{"formula": "rhombohedral ordered In0.5Ga0.5AlO3", "sg": "R3", "xc": "HSE06@PBE", "computed VBM–CBM gap [eV]": 4.76}
{"formula": "rhombohedral GeBiSbSe4", "sg": "R3m", "case": "nanosheet, 1 ML", "xc": "HSE06 hybrid DFT", "computed VBM–CBM gap [eV]": 0.44}
{"formula": "fluorite CdF2 (111)", "case": "d_slab = 15.9 Å", "xc": "HSE06@PBE", "computed VBM–CBM gap [eV]": 5.01, "experiment": "bulk CdF2 (Fm-3m): band gap 8.0 eV (approximate)"}
{"formula": "rhombohedral TlBiTe2", "sg": "R-3m", "xc": "revPBE", "computed VBM–CBM gap [eV]": 0.29}